{"compound": "Gd2SiO5", "space_group": "C2/c, monoclinic", "system": "(20-1) slab", "method": "r²SCAN", "surface energy [J/m^2]": 1.01}
{"compound": "TeSe", "space_group": "P1, triclinic", "system": "(010) slab", "method": "r2SCAN+rVV10", "surface energy [J/m^2]": 0.22}
{"compound": "RaAs8 (radium arsenide)", "space_group": "P-1, triclinic", "system": "(211) slab", "method": "r²SCAN", "remark": "perhaps lowered by a distortion", "surface energy [J/m^2]": 0.44}
{"compound": "CaGa4O7 (calcium gallium oxide)", "space_group": "C2/c, monoclinic", "system": "(111) slab", "method": "r²SCAN", "surface energy [J/m^2]": 1.09}
{"compound": "Mg-Pd-Ga compound Mg5Pd2Ga5", "space_group": "C2/m, monoclinic", "system": "(31-2) slab", "method": "r²SCAN", "surface energy [J/m^2]": 0.89}
{"compound": "Zn3Al2SeS5", "space_group": "R3, rhombohedral", "system": "(10-11) slab", "method": "r2SCAN+rVV10", "surface energy [J/m^2]": 0.81}
{"compound": "Ag-Zn compound Ag5Zn4", "space_group": "I4/mmm, tetragonal", "system": "(211) slab", "method": "r²SCAN", "surface energy [J/m^2]": 0.98}
{"compound": "Sr3WN3 (strontium tungsten nitride)", "space_group": "P63/m, hexagonal", "system": "(0001) slab", "method": "r²SCAN", "surface energy [J/m^2]": 0.67}
{"compound": "Sr4Ga2O7 (strontium gallium oxide)", "space_group": "P21/c, monoclinic", "system": "(100) slab", "method": "r²SCAN", "surface energy [J/m^2]": 0.72}
{"compound": "Sc-Hf-Rh compound ScHfRh2", "space_group": "I4/mmm, tetragonal", "system": "(101) slab", "method": "r²SCAN", "surface energy [J/m^2]": 1.81}
{"compound": "La2Fe2S5 (lanthanum iron sulfide)", "space_group": "Cmc21, orthorhombic", "system": "(010) slab", "method": "r²SCAN", "surface energy [J/m^2]": 0.50}
{"compound": "Th3UN6 (thorium uranium nitride)", "space_group": "R-3, rhombohedral", "system": "(21-34) slab", "method": "r²SCAN", "surface energy [J/m^2]": 1.23}
{"compound": "La2MgMnO6 (lanthanum magnesium manganese oxide)", "space_group": "R-3, rhombohedral", "system": "(01-15) slab", "method": "r2SCAN+U", "surface energy [J/m^2]": 1.60}
{"compound": "GeBrF3", "space_group": "Cmc21", "system": "(110) surface", "method": "r2SCAN+rVV10", "surface energy [J/m^2]": 0.09}
{"compound": "MgGa2SiN4", "space_group": "I-42m, tetragonal", "system": "(102) slab", "method": "r2SCAN+rVV10", "surface energy [J/m^2]": 2.40}
{"compound": "YCu2Ge2 (yttrium copper germanide)", "space_group": "I4/mmm, tetragonal", "system": "(103) slab", "method": "r²SCAN", "surface energy [J/m^2]": 1.05}
{"compound": "AgMnInTe3", "space_group": "Cm", "system": "(51-2) surface", "method": "r²SCAN", "surface energy [J/m^2]": 0.33}
{"compound": "Bi2CuO4", "space_group": "P4/ncc", "system": "(102) surface", "method": "r2SCAN+rVV10", "surface energy [J/m^2]": 0.83}
{"compound": "thortveitite-type Ca2As2O7", "space_group": "C2/m", "system": "(11-1) surface", "method": "r²SCAN", "remark": "perhaps lowered by a distortion", "surface energy [J/m^2]": 0.75}
{"compound": "DyHCl2", "space_group": "P63/mmc", "system": "(0001) surface", "method": "r2SCAN+rVV10", "surface energy [J/m^2]": 0.11}
{"compound": "Cu2ZnSnTe2Se2", "space_group": "C2, monoclinic", "system": "(31-1) slab", "method": "r2SCAN+rVV10", "surface energy [J/m^2]": 0.52}
{"compound": "Bi3ScMo2O12 (bismuth scandium molybdenum oxide)", "space_group": "C2/c, monoclinic", "system": "(100) slab", "method": "r²SCAN", "surface energy [J/m^2]": 0.51}
{"compound": "Na-Ca-Bi compound NaCaBi", "space_group": "P-62m, hexagonal", "system": "(20-21) slab", "method": "r²SCAN", "surface energy [J/m^2]": 0.55}
{"compound": "In2ZrSe3 (indium zirconium selenide)", "space_group": "P21/m, monoclinic", "system": "(10-1) slab", "method": "r²SCAN", "surface energy [J/m^2]": 0.09}
{"compound": "Mg6Ni16Ge7 (magnesium nickel germanide)", "space_group": "Fm-3m, cubic", "system": "(100) slab, ISPIN = 1", "method": "r²SCAN", "surface energy [J/m^2]": 1.77}
{"compound": "Ba2BiInS5 (barium bismuth indium sulfide)", "space_group": "Cmc21, orthorhombic", "system": "(110) slab", "method": "r²SCAN", "surface energy [J/m^2]": 0.59}
{"compound": "perovskite HoScO3", "system": "(100) slab", "method": "r²SCAN", "surface energy [J/m^2]": 1.47}
{"compound": "SrCa3Mg4Si8O24", "space_group": "P2, monoclinic", "system": "(121) slab", "method": "r2SCAN+rVV10", "surface energy [J/m^2]": 1.37}
{"compound": "Cu2CdSnSeS3", "space_group": "Cm, monoclinic", "system": "(001) slab", "method": "r2SCAN+rVV10", "surface energy [J/m^2]": 0.46}
{"compound": "Fe2Co3", "space_group": "I4/mmm", "system": "(001) surface", "method": "r²SCAN", "surface energy [J/m^2]": 2.82}
{"compound": "osarsite (OsAsS)", "space_group": "P21/c", "system": "(010) surface", "method": "r2SCAN+rVV10", "surface energy [J/m^2]": 1.77}
{"compound": "Nb-Pd compound Nb13Pd3", "space_group": "Amm2, orthorhombic", "system": "(122) slab", "method": "r²SCAN", "surface energy [J/m^2]": 2.35}